First-principles data

At the HSE06 hybrid DFT level, the Li_Ga-Si_Ga associate in hexagonal GaN (charge +1, spin 1, about C1 symmetry, nucleus: Ga with 4 N at 1.92 to 1.95 Å, 1.95 Å from the atom with the most spin) shows a C_Q(⁶⁹Ga) of 13.7 MHz, a η of 0.54, a net spin within the atom's Voronoi cell of -0.006 electrons, a s-orbital spin population in the atom's PAW sphere of -0.006 electrons, a p contribution to the site's PAW-sphere spin magnetisation of -0.010 electrons and a d-projected spin magnetization within the atom's PAW sphere of 0.009 electrons.
At the PBEsol on HSE06 geometries level, Pb on Ga's site in β-Ga2O3 (C2/m) (charge 0, spin 1/2, on the Ga site with 6 O at a mean 2.00 Å, about Cs symmetry, nucleus: Ga with 6 O at 1.92 to 2.10 Å, 5.49 Å from the atom with the most spin, mean of 2 alike) (remark: this charge is never the stable one) shows a C_Q(⁶⁹Ga) of 12.4 MHz and a net spin within the atom's Voronoi cell of 0.001 electrons.